Computed values

Bi2TlCs2 (#15) was studied in r2SCAN+rVV10, where its volume equals 44.8 Å³ per atom. Within r2SCAN meta-GGA, Ag2MnSiS4 (I-42m) is found to have an electrons per atom (filled shells, Ag 4d) of 9.8, a band centre from the valence band top (filled shells, Ag 4d) of -3.10 eV, an electrons per atom (filled shells, Mn 3d) of 5.3, a band centre from the valence band top (filled shells, Mn 3d) of -2.81 eV, an electrons per atom (filled shells, Si 3p) of 2.2 and an electrons per atom (filled shells, S 3p) of 4.9. AlCr2Si3 (#99) was studied in r2SCAN meta-GGA, where its mean Bader charge (Cr) equals -0.01 e, its mean Bader charge (Al) equals 1.68 e and its mean Bader charge (Si) equals -0.56 e. La2CrTaN5 (P21) was studied in r2SCAN meta-GGA, where its nearest neighbours (Cr–N) equals 1.75 Å, its nearest neighbours (Ta–N) equals 1.93 Å and its nearest neighbours (La–N) equals 2.53 Å.